First-principles data

Crystal  System  Theory  Result
the reactant complex of the gas-phase protolysis MoH2(EtCp)2 + HCOOH → MoH2(EtCp)(HCOO) + EtCpH  singlet; EtCpH: 1-ethylcyclopentadiene  ωB97X-D3(BJ)  ΔS with respect to the free reactants at 298 K and 1 bar -160.6 J/(mol K); Hirshfeld charge of the first reactant fragment 0.07 e
pre-reactive complex in the gas-phase insertion reaction of ReCl5 with SiH2 to give Re(SiH2Cl)Cl4  triplet  ωB97X-D3(BJ)  ΔS with respect to the free reactants at 298 K and 1 bar -130.3 J/(mol K); d(Cl–Si) of the additional bond between the reactants 3.01 Å; Mayer bond index of the additional Cl–Si bond joining the two reactants 0.14; Hirshfeld charge of the first reactant fragment -0.14 e; net unpaired spin population on the atoms from the first reactant 1.15
product complex for the gas-phase ligand-exchange reaction SnH2Cl2 + AlH3 → SnH3Cl + AlH2Cl  singlet  ωB97X-D3(BJ)  ΔS with respect to the free reactants at 298 K and 1 bar -133.3 J/(mol K); d(Cl–Al) of the additional bond between the reactants 2.40 Å; Mayer bond index of the additional Cl–Al bond joining the two reactants 0.47; Hirshfeld charge of the first reactant fragment 0.06 e
encounter complex for gas-phase conversion of Ti(CH3)Cl3 and AlCl3 into TiCl4 and Al(CH3)Cl2 by ligand exchange  singlet  ωB97X-D3(BJ)  ΔS with respect to the free reactants at 298 K and 1 bar -162.2 J/(mol K); d(Cl–Al) of the additional bond between the reactants 2.20 Å; Mayer bond index of the additional Cl–Al bond joining the two reactants 0.78; Hirshfeld charge of the first reactant fragment 0.08 e
product complex for the gas-phase ligand-exchange reaction VCl4 + AlI3 → VCl3I + AlClI2  doublet  ωB97X-D3(BJ)  ΔS with respect to the free reactants at 298 K and 1 bar -163.7 J/(mol K); d(Cl–Al) of the additional bond between the reactants 2.27 Å; Mayer bond index of the additional Cl–Al bond joining the two reactants 0.65; Hirshfeld charge of the first reactant fragment -0.02 e; net unpaired spin population on the atoms from the first reactant 1.06
product complex of the gas-phase abstraction Sc(N(CH3)2)3 + O → Sc(CH3NCH2)(N(CH3)2)2 + OH  triplet  ωB97X-D3(BJ)  ΔS with respect to the free reactants at 298 K and 1 bar -102.9 J/(mol K); d(Sc–O) of the additional bond between the reactants 1.90 Å; Mayer bond index of the additional Sc–O bond joining the two reactants 0.89; Hirshfeld charge of the first reactant fragment 0.45 e; net unpaired spin population on the atoms from the first reactant 2.00
initial complex formed between CoH(PF3)3 and NH3 in the gas phase before the oxidative-addition step that yields CoH2(NH2)(PF3)3  singlet  ωB97X-D3(BJ)  ΔS with respect to the free reactants at 298 K and 1 bar -157.4 J/(mol K); Hirshfeld charge of the first reactant fragment -0.29 e
the reactant complex of the gas-phase oxidative addition CuCp + SiH2Cl2 → Cu(SiH2Cl)CpCl  singlet  ωB97X-D3(BJ)  ΔS with respect to the free reactants at 298 K and 1 bar -144.3 J/(mol K); d(Cu–H) of the additional bond between the reactants 1.54 Å; Mayer bond index of the additional Cu–H bond joining the two reactants 0.47; Hirshfeld charge of the first reactant fragment 0.08 e